DFT results

Compound, Symmetry, Case, Theory, Remark, Result
chromium niobate, P-42_1m, -, PBEsol+U, -, "electronic permittivity 6.81; lowest optical vibration at Γ 119 cm⁻¹; highest vibration at Γ, with the longitudinal shift 819 cm⁻¹; lowest polar vibration 119 cm⁻¹; static birefringence 2.79"
Lu4Zr3O12, P-1, -, DFT-r2SCAN, -, bulk modulus 176 GPa
Ir6Zn2B, Fm-3m, spin-orbit: if heavy, "Eliashberg theory (on r2SCAN's linear response, with PBEsol's spin-orbit correction)", -, "superconducting temperature by isotropic Eliashberg theory 6.1 K; superconducting temperature by anisotropic Eliashberg theory in r2SCAN, with any correction for spin-orbit coupling 6.4 K; electron-phonon coupling λ 0.83; logarithmic mean energy of the phonons that couple in r2SCAN, with any correction for spin-orbit coupling 13.0 meV; Sommerfeld coefficient γ in r2SCAN, with any correction for spin-orbit coupling 35.02 mJ/(mol K²); London penetration depth without defects in r2SCAN, with any correction for spin-orbit coupling 76 nm"
magnesium cyanamide, R-3m, -, r2SCANh, -, static permittivity 8
InAu3O6, C2/m, -, DFT-r2SCAN, -, volume 14 Å³/atom
CuHo2Ge3, P3m1, -, DFT-r2SCAN, -, volume 20 Å³/atom
perrierite-type Ti5Sr4Si4O22, C2/m, -, DFT-HSE06, or more, "hole mass in HSE06, in the heaviest direction 50 mₑ"
Sc5BiSe4, Immm, -, DFT-r2SCAN, -, bulk modulus 81 GPa